Computed values

Compound & Space group & Case & Functional & Remark & Formation energy [eV] \\
\hline
Ca$_2$Cu$_3$ZnGe$_4$ & P$\bar{4}$m2 & neutral missing germanium atom (site 3 of 3), 30-atom supercell, referenced to the pure elements & BEEF-vdW & doubtful: it includes the strain energy of another functional's geometry & 1.46 \\